Computed values

HSE gives a neutral Ta-on-Zr antisite (site 1 of 2) in a sheet of Zr2TaSnSe8 (36-atom cell) a density of states N(E) averaged over approximately E$_{F}$ ± 0.4 eV of 0.154 states/eV per atom.